crystal	functional	remark	magnetic moment per atom [Bohr magnetons per atom]
alpha-Sr	r²SCAN+rVV10	the magnetic order is undecided	0.19